1. H_i in a-In-Ga-Zn-O (In:Ga:Zn = 4:2:3), 168-atom sample no. 1: HSE06 (relaxed in HSE06) (remark: a learned potential made the glass; the activation energy is too high, to judge by measurements) long-range migration barrier from the deepest site (charge +1) 1.60 eV
2. oxygen vacancy in amorphous InGaZnO$_4$ (cooling rate 3 K/ps), 168-atom sample no. 1: r2SCAN (remark: a learned potential made the glass; not checked against measurements) long-range migration barrier from the deepest site (charge +2) 1.55 eV